crystal & space group & theory & C$_{44}$ [GPa] & Hill-averaged Poisson ratio & speed of sound (longitudinal, polycrystalline) [km/s] & polycrystalline shear wave velocity [km/s] & Θ$_D$ (elastic) [K] \\
\hline
Cu2InGaSe4 & I-4 & PET-OMAD-S (machine-learned potential) & 33.18 & 0.337 & 4.049 & 2.007 & 236.6 \\